DFT results

## decomposition of adsorbed Ti(NH)Br3 to adsorbed TiBr3 and adsorbed NH on N/Ti-terminated TiN(100)
rev-vdW-DF2 results
Ti-N distance in the transition state (breaking bond): 3.72 Å
magnitude of the transition state's imaginary frequency (rigid slab): 152 cm-1
net Bader charge on the adsorbate in the transition state: -1.14 e
zero-point correction to the forward barrier: -0.04 eV